Computed values

crystal, space group, case, theory, remark, result
rearranged form of amorphous SiO2 with F, -, "one impact of a neutral 5 eV Cl atom, incident along the normal, aimed at a point 0.1 Å from the highest Si atom, on a line that passes 0.89 Å from F 0.8 Å above the top and 0.10 Å from Si 0.4 Å below the top, slab at 0 K", r2SCAN molecular dynamics, "not checked against measurements; one trajectory, not a mean; a learned potential made the glass", number of substrate bonds left broken 0.00
"tricarbonyl(1,3-cyclohexadiene)ruthenium adsorbed on amorphous Al2O3 with 7.2 OH per nm²", -, "coverage 0.90 per nm², intact", r2SCAN+rVV10, "one small patch, and a learned potential made the glass; the surface is metastable, as it has a lower form", shortest O(adsorbate)-Al(surface) bond length 2.30 angstrom; largest Δd(Ru-C) on adsorption -0.026 angstrom; largest Δd(C-O) on adsorption 0.012 angstrom
a free-standing (110) film of 5 cation layers cut from polar orthorhombic (Pmn21) HfO2, -, "indexed on a 3.4 × 5.1 × 3.8 Å cell, with 2 × (O replaced by NH) on each face per 47 Å² cell", r2SCAN+rVV10, the same calculation in HSE06 missed its lab check; sensitive to the arrangement of H; the k-mesh can miss a band edge, E_vac − E_VBM(bulk) averaged over both surfaces 6.22 eV
wolfram (W), "Im-3m, #229", "in tension along [110], other stresses relaxed", r2SCAN meta-GGA, -, ΔV/V0 at 1% tensile strain 0.4 %; ΔV/V0 at 2.5% tensile strain 1.1 %; ΔV/V0 at 5% tensile strain 2.4 %; ΔV/V0 at 7.5% tensile strain 3.7 %; ΔV/V0 at 10% tensile strain 5.0 %; ΔV/V0 at 12.5% tensile strain 6.4 %
bare (111) face of copper, -, "tetrakis(tert-butoxo)hafnium adsorbed on a full inhibitor layer of ethanol (bound by EtOH → C2H5O* + ½ H2; 4.7 per nm²), less one molecule per cell,, 1.48 nm² cell, gas at 10 Pa", transition-state theory on optB88-vdW//r2SCAN+rVV10, not checked against measurements; with estimated vibrations, "base-10 logarithm of the equilibrium fractional coverage of the intact adsorbate at 250 °C, without reactions -5.9"
clean (100)-oriented TiN surface, -, "reaction Ru(tmm)(CO)3 → Ru(tmm)(CO)2* + CO* (Ru(tmm)(CO)3 = tricarbonyl(trimethylenemethane)ruthenium) at a full inhibitor layer of trimethoxy(propyl)silane (bound by Si(nPr)(OMe)3 → SiC5H13O2* + CH3O*; 1.7 per nm²), 1.78 nm² cell, gas at 10 Pa", transition-state theory on rev-vdW-DF2//r2SCAN+rVV10, not checked against measurements; its electronic state is in doubt; no saddle was found; the products lie above the transition state; with estimated vibrations, "log10(forward TOF / s⁻¹) at 250 °C, without the back reaction -4.2"
ruthenium monoaluminide (RuAl), "Pm-3m, #221", "vacancy-mediated migration of cobalt, on Ru's site, paired with a vacancy of Ru", optB86b-vdW on r2SCAN geometries, the same calculation in r2SCAN missed its lab check; an upper bound, activation energy of diffusion at a fixed vacancy concentration 2.16 eV
elementary step CH3CCH* + * → CH2CCH* + H* on θ-CuAl2(001) with Al termination, -, -, optB88-vdW//rev-vdW-DF2, the same calculation in rev-vdW-DF2 missed its lab check, transition-state energy relative to the adsorbed reactant 1.11 eV; transition-state energy referenced to the vapor-phase reactant -1.14 eV
appearance of O⁺ from gaseous SiO2 under electron impact (co-products: SiO + 2 e⁻), -, -, ωB97M-V//ωB97X-D3(BJ), not checked against measurements, thermodynamic threshold energy at 0 K 18.03 eV
the gas-phase reaction SbH2(NCO) → SbH + HNCO, -, -, r2SCAN-D4//PBE0-D3(BJ), not checked against measurements, reaction enthalpy at 298 K 103.1 kJ mol⁻¹
amorphous In-Ga-Zn oxide (In:Ga:Zn = 1:3:2), -, "Ga atom (bonded to 5 O; 2.47 Å from the defect) at an O vacancy holding two H (charge +2; as one H on metal and a hydroxyl; the missing O was bonded to 1 In, 1 Ga and 2 Zn; nearest metals Ga at 1.7 Å, Zn at 2.1 Å, Zn at 2.3 Å, In at 2.8 Å and Ga at 3.5 Å)", HSE06 on r2SCAN geometries, such values missed their lab check; a learned potential made the glass, C_Q(⁷¹Ga) -14.4 MHz
gaseous SiHBr2, -, name: dibromosilyl radical, binary-encounter-Bethe (BEB) theory on Hartree-Fock orbitals with an ωB97M-V threshold, not checked against measurements, total electron ionization (EI) cross-section maximum 11.3 Å²; electron kinetic energy at the ionisation cross-section peak (E_peak) 60 eV
cubic BAs, F-43m, "Ni on B's site, charge -1, 2 unpaired electrons, no free-carrier scattering, 1e20 defects/cm³", PBEsol (partly with r2SCAN force constants) + T-matrix and Boltzmann transport, "the same calculation in r2SCAN missed its lab check on dopants that give free carriers; leaves out scattering by the defect's spin or reorientation; from a small supercell, whose images affect the defect strongly; sensitive to a small gap between the defect's levels", lattice thermal conductivity κL at room temperature in the mass-only approximation for defect scattering 303 W/m-K; lattice thermal conductivity at room temperature with defect scattering from force-constant changes only 98.2 W/m-K
SiO2 on the {0001} faces of 4H-SiC, -, "interstitial C (charge +2; 2.3 Å into the 4H-SiC from the interface at the C face (000-1) of 4H-SiC; nearest its centre are C at 0.0 Å, C at 1.3 Å and C at 1.3 Å) in a stack", PBEsol on HSE06 geometries, atoms' shifts narrowly missed their lab check; one small model of the interface, "defect-induced C 1s core-level binding energy shift (initial-state approximation, single atom at 2.7 Å from the defect centre, higher-valued of 2 groups there) 0.95 eV; defect-induced initial-state Si 2p core-level shift for one atom 2.7 Å from the defect center 1.31 eV; defect-induced C 1s core-level binding energy shift (initial-state approximation, single atom at 2.9 Å from the defect centre, lower-valued of 2 groups there) 0.99 eV; defect-induced C 1s core-level binding energy shift (initial-state approximation, single atom at 2.9 Å from the defect centre, higher-valued of 2 groups there) 1.24 eV; defect-induced initial-state Si 2p core-level shift for one atom 3.1 Å from the defect center 1.28 eV; defect-induced initial-state C 1s binding-energy shift averaged over 2 atoms 3.3 Å from the defect center 1.02 eV"
β-trisilicon tetranitride, -, "carbon in an interstitial position (C_i), net spin 2 μB at charge 0 and 1 μB at charge -1", HISS, such values missed their lab check, "vertical transition energy for radiative electron capture, initial charge state 0 2.21 eV; vertical defect-to-conduction-band transition energy, initial charge -1 5.32 eV; vertical optical emission energy, defect to valence band, charge -1 before capture 1.30 eV; E_abs for hole photoemission to the valence band from q = 0 (vertical) 4.41 eV"
"α-AlF3(01-12), five-coordinated site", -, "reaction Al* + F* + HBr(g) → AlBr* + HF(g) at a top Al atom (originally bonded to 5 F), 1.92 nm² cell", r2SCAN+rVV10, not checked against measurements; a state may be metastable, ΔE_uptake of the ligand 1.05 eV
adsorbate-free Co (0001) facet, -, "surface Co atom (bonded to 9 Co, and to C and Pt of the adsorbate; 0.2 Å above the adsorbate-free surface's top heavy atom; one of 2 alike) beside reacted Pt(MeCp)Me3 (split into C7H10Pt (on Co) and 2 × CH3 (on Co)), coverage 1.19 per nm²", r2SCAN on r2SCAN+rVV10 geometries, other products may be lower, "net Bader charge of the cobalt atom in the ground state 0.13 e; QTAIM charge of Co in the presence of the core hole, including the hole's charge 0.02 e; ground-state μ_spin(Co) 1.69 μ_B; local spin moment of Co in the presence of the core hole 0.37 μ_B; initial-state Co 2p3/2 CLS range over like atoms (max − min) 0.09 eV"
gas-phase proton-transfer reaction SiH2I2 + N2H4 → SiHI2NHNH2 + H2, -, -, CCSD(T)//ωB97X-D3(BJ), "the same calculation in ωB97M-V missed its lab check on activation energies; its basis overbinds saddles with such heavy atoms, so the barrier is probably too low", "enthalpy of activation at 298 K (singlet pathway, from separated reactants) 131.4 kJ mol⁻¹"
the aqueous reaction NH3 + Si(OH)3(OAl(OH)2(H2O)) → Si(OH)4 + Al(OH)2(NH2)(H2O), -, "undissociated molecules at 1 mol/L in pure water, no explicit solvent", ωB97M-V/C-PCM//B3LYP-D4, checked against only a few measurements, ΔG_rxn at 25 °C -2.2 kJ mol⁻¹
unsupported 5-cation-layer Hf0.5Zr0.5O2 (111) slab cleaved from the monoclinic P21/c phase, -, "Hf and Zr in alternate planes, in-plane lattice relaxed, with areas as cut, bare", one-shot HSE06 on r2SCAN+rVV10 orbitals and geometries, not checked against measurements; the k-mesh can miss a band edge, mean IE of the two faces 7.95 eV; electron affinity referenced to the mean vacuum level of the two surfaces 2.42 eV; theoretical energy gap (counting any surface states) 5.5 eV
InGaZnO4 in the amorphous state, -, "O atom (neighbours Ga at 1.78 Å (which has 3 O), Ga at 1.89 Å (6 O), Zn at 1.95 Å (4 O); 3.06 Å from the defect) at an O vacancy (charge +1; the missing O was bonded to 2 Ga and 1 Zn; nearest metals Ga at 1.7 Å, Ga at 1.8 Å, Zn at 2.0 Å, In at 3.7 Å and Zn at 3.8 Å)", LAK on r2SCAN geometries, not checked against measurements; a learned potential made the glass; this form is never the stable one in HSE06, isotropic component of the ¹⁷O hyperfine tensor -36.6 MHz; ¹⁷O hyperfine coupling Axx (smallest-magnitude principal value) -26.8 MHz; ¹⁷O hyperfine principal value (intermediate in magnitude) -27.3 MHz; ¹⁷O hyperfine principal value (largest in magnitude) -55.7 MHz
Mo(110)-(2×1) with 0.5 ML of O in threefold hollow sites, -, "intact adsorbed TaCl5, coverage 0.89 per nm²", r2SCAN on r2SCAN+rVV10 geometries, "at best metastable, as a reacted form is lower", adsorbate-modified work function 5.04 eV
gaseous Ta(NEtMe)3, -, name: tris(ethylmethylamido)tantalum, ωB97M-V//ωB97X-D3(BJ), not checked against measurements; the ion is at best metastable, adiabatic electron affinity -0.11 eV; VDE (anion) 0.26 eV
"decomposition of adsorbed SiCl2N(C(CH3)(NCH3))(CH3) to adsorbed N,N'-dimethylacetamidinate and adsorbed SiCl2 over Si-terminated CoSi2(111)", -, "Me-amd: N,N'-dimethylacetamidinate", r2SCAN+rVV10//rev-vdW-DF2, not checked against measurements, ΔEr (each adsorbed species calculated separately) 0.25 eV
elementary step cyclo[CH(CH2CH3)CH2CH2CH2CH2CH2]* → cyclo[C(CH2CH3)CH2CH2CH2CH2CH2]* + H* on the Ru(10-15) surface, -, -, harmonic transition-state theory on RPBE//rev-vdW-DF2, -, "log10 of the reverse rate constant in s⁻¹ at 300 °C, per site at unit coverages 5.6; log10 of the reaction probability per incident gas molecule at 300 °C -14.7"
amorphous Ta36Si14N50 with one added Ti atom, -, "relaxed from the largest voids, mean over sites", RPBE on r2SCAN geometries, the same calculation in r2SCAN missed its lab check; a learned potential made the glass; the glass settled further at some sites; single hops understate the barrier to diffusion, Em of the easiest single hop 1.54 eV; solution energy at the easiest hop's saddle against bulk Ti 0.26 eV
Co at the Mo(110)/α-quartz SiO2(0001) coincidence interface with O-terminated SiO2, -, "substituting for Mo 0.8 Å from the interface plane, one solute atom per 1.19 nm², matched at 17:6 surface cells, rotated by 4.7°, SiO2 strained by -0.9% and -4.3%", r2SCAN meta-GGA, "not checked against measurements; an idealized interface, with no sites tried inside the SiO2; the partner has distorted", segregation energy from substitutional solution in bulk molybdenum (negative when the solute is bound) -0.54 eV
"a-SiO2 (1 OH per 6 Si, Si36O75H6 supercell)", -, "reaction Si-O + NH3 → Si-NH2 + H-O of one molecule with one Si-O bond, at one 1.61 Å bond picked as typical, with the attacked Si bonded to 4 O, and the leaving O to 2 Si at an angle of 156° to the bond, with the molecule beside it, before it reacts", r2SCAN+rVV10, the glass is a bond-switching model, distance of the departing oxygen atom from the attacked silicon atom 1.61 angstrom; separation between the Si under attack and the incoming molecule's N 4.13 angstrom; r(N_mol···H_transferred) 1.02 angstrom; d(O_leaving–H_transferred) 4.10 angstrom
"one Mn atom on free-standing monolayer 1T-PtS2 with two S vacancies, one in each face and as close as they can be", -, "where it lands, in a periodic sheet of 46 atoms", HSE06+rVV10 on r2SCAN+rVV10 geometries, -, HOMO energy relative to the vacuum level on the atom's side -6.06 eV; ε_LUMO relative to E_vac on the atom's side -4.81 eV
the aqueous equilibrium [ZrF(OH)(H2O)6]²⁺ ⇌ [ZrF(OH)2(H2O)4]⁺ + H2O + H⁺, -, -, ωB97M-V/SMD//B3LYP-D4 with 12 explicit outer waters, this method missed its lab check; the method's mean absolute error on like measurements is 1.6 log units, acidity constant pK_a at 25 °C 4.4; standard reaction Gibbs energy at 25 °C 24.9 kJ mol⁻¹
ε-InNi, "P6/mmm, #191", r2SCAN structure, r2SCAN+SOC, -, "specific Sharvin conductance, (0001) plane 0.913 ×10¹⁵ S/m²; specific Sharvin conductance, (10-10) plane 0.320 ×10¹⁵ S/m²; specific Sharvin conductance, (11-20) plane 0.322 ×10¹⁵ S/m²; specific Sharvin conductance, (10-11) plane 0.707 ×10¹⁵ S/m²"
wurtzite GaN with 8.33% Zn and 4.17% Nb on the cation sublattice, -, "stress-free, one quasi-random Ga42Zn4Nb2N48 cell, uniform polarization reversal through the layered hexagonal structure", r2SCAN+rVV10, -, V‡ per cation site 22.51 Å3; axial ratio c/a at the transition state 1.427; theoretical energy gap (at the transition state) 1.8 eV